Calculated properties

According to r2SCAN+rVV10, single K atom on freestanding monolayer 1H-MoS₂ with one Mo and three adjacent S atoms removed from the upper face (relaxed adsorption geometry, approach from above) (remark: this method missed its lab check) has a z − z_mid, with z_mid the mid-plane of the sheet of 3.05 Å.

According to r2SCAN+rVV10, isolated In atom on substrate-free single-layer h-BN with a 21.8° misorientation tilt boundary of pentagons and heptagons having homonuclear B-B bonds (at the highest point of the minimum-energy path through the sheet) has a z − z_mid, with z_mid the mid-plane of the sheet of 0.13 Å, an In Bader charge of 0.98 e, a μ_In (Hirshfeld) of 0.17 Bohr magnetons, a total magnetic moment of 1 Bohr magnetons, a nearest-neighbour In–N distance of 1.98 Å and a nearest-neighbour In–B distance of 2.02 Å.

At the rev-vdW-DF2 level, Zn adatom on a free-standing 1H-NbS₂ monolayer containing a single top-layer S vacancy (adsorption site on approach from below) (remark: the same calculation in r2SCAN+rVV10 missed its lab check) shows a z − z_mid, with z_mid the mid-plane of the sheet of -3.08 Å.

At the r2SCAN+rVV10 level, Au adatom on a free-standing 1H-MoSe₂ monolayer containing a single top-layer Se vacancy (relaxed adsorption geometry, approach from above) (remark: this method missed its lab check) shows a z − z_mid, with z_mid the mid-plane of the sheet of 1.88 Å.

At the r2SCAN+rVV10 level, one Co adatom on free-standing monolayer 1T-PtSe₂ with one Pt vacancy (relaxed adsorption geometry, approach from above) (remark: this method missed its lab check) shows a z − z_mid, with z_mid the mid-plane of the sheet of 2.46 Å.

At the r2SCAN+rVV10 level, one Ru atom on suspended single-layer 1H-MoSe₂ with one O substituting for Se on the upper side (adsorption site on approach from below) (remark: this method missed its lab check) shows a z − z_mid, with z_mid the mid-plane of the sheet of -2.77 Å.

At the r2SCAN+rVV10 level, one neon atom on suspended monolayer 1H-MoS₂ with a single top-side sulfur vacancy (TS geometry for crossing the membrane) shows a height above the sheet's mid-plane of -0.66 Å, a lateral offset from the center of the defect of 1.83 Å, a Bader charge q on the Ne atom of -0.12 e, a shortest guest–sheet Ne–Mo distance of 2.17 Å, a guest-induced pore widening (mean lateral shift of the nearest atoms away from the guest) of 0.29 Å and a largest shift in position of a sheet atom of 0.36 Å.

According to r2SCAN+rVV10, single Ti atom on freestanding monolayer 1H-MoSe₂ with one Mo and three adjacent Se atoms removed from the upper face (relaxed adsorption geometry, approach from above) (remark: this method missed its lab check) has a z − z_mid, with z_mid the mid-plane of the sheet of 0.14 Å.

According to r2SCAN+rVV10, one Ti atom on suspended single-layer 1H-WSe₂ with one O substituting for Se on the upper side (at the highest point of the minimum-energy path through the sheet) has a z − z_mid, with z_mid the mid-plane of the sheet of -0.14 Å, a Ti Bader charge of 1.35 e, a μ_Ti (Hirshfeld) of 0.16 Bohr magnetons, a total magnetic moment of 0 Bohr magnetons, a nearest-neighbour Ti–O distance of 2.22 Å and a nearest-neighbour Ti–Se distance of 2.47 Å.

At the r2SCAN+rVV10 level, single Al atom on suspended single-layer 1T-PtS₂ with one V_S in the top face (relaxed adsorption geometry, approach from above) (remark: this method missed its lab check) shows a z − z_mid, with z_mid the mid-plane of the sheet of 0.96 Å.

At the r2SCAN+rVV10 level, single Ca atom on freestanding monolayer 1H-MoS₂ with one Mo and three adjacent S atoms removed from the upper face (relaxed adsorption geometry, approach from above) (remark: this method missed its lab check) shows a z − z_mid, with z_mid the mid-plane of the sheet of 1.11 Å.

According to r2SCAN+rVV10, one Zn atom on free-standing monolayer h-BN with a single N vacancy (where it lands from below) (remark: this method missed its lab check) has a z − z_mid, with z_mid the mid-plane of the sheet of -2.44 Å.